Simulation summary

[PET-MAD-S 1.6 (machine-learned potential)] rock-salt ScN (Fm-3m), -1.2% uniaxial strain along [110]: E(ε) − E(0) = 2.168 meV per atom, applied uniaxial stress (σ > 0 for tension) = -5.083 GPa
[PBE] SnGeSi14 (P-42m): calculated smallest valence-to-conduction band gap at the same k-point = 0.320 eV